{"formula": "Ti5NiBSi2", "sg": "Amm2", "xc": "PBE", "calculated bandgap energy [eV]": 0.00}
{"formula": "HfZrN2", "sg": "P4/mmm", "case": "(110) facet, 11.4 Å film", "xc": "PBE", "calculated bandgap energy [eV]": 0.00}